DFT results

| formula | symmetry | case | functional | remark | result |
|---|---|---|---|---|---|
| zircon-type VSmO₄ | - | - | GGA-PBE | - | ΔEf -3.0 eV atom⁻¹ |
| NbCuBaSe₄ | C2 | - | r²SCAN+rVV10 | - | average volume per atom 28 Å^3/atom |
| Bi2CuO2I3 | P21/m | - | r²SCAN+rVV10 | - | ΔEf -0.8 eV atom⁻¹ |
| HfLu₂BaO₆ | R3 | - | r²SCAN | - | ΔEf -3.7 eV atom⁻¹ |
| Ca2YNi | Cmcm | - | r²SCAN | - | net magnetization 0.0 μB/atom |
| inverse spinel SnCd₂O₄ | Imma | - | DD-r²SCANH with spin-orbit coupling | - | calculated energy band gap 2.7 eV |
| CaMn2Si2 | I4/mmm | - | GGA-PBE | - | average volume per atom 16 Å^3/atom |
| hexagonal MnSb | - | double counting: fixed, kelvin: 600 | PBEsol+DMFT at 600 K with a fixed double counting | - | magnetic-ion character at the poorer band edge in DMFT, set to 0 if gapless or if a wide band determines the gap 0.0 % |
| BeKP | P6₃/mmc | - | r²SCAN | - | net magnetization 0.0 μB/atom |
| LiRh3Pb2 | P6/mmm | - | r²SCAN | - | ΔEf 0.0 eV atom⁻¹ |
| Li2NdSn | Fm-3m | - | r²SCAN | 4f levels left out | calculated energy band gap 0.0 eV |
| LiB₂C₂ | Pnnm | - | r²SCAN | - | crystal density 1.95 g/cm³; ΔE vs. competing phases 215 meV atom⁻¹; N(EF) 0.23 per eV per atom |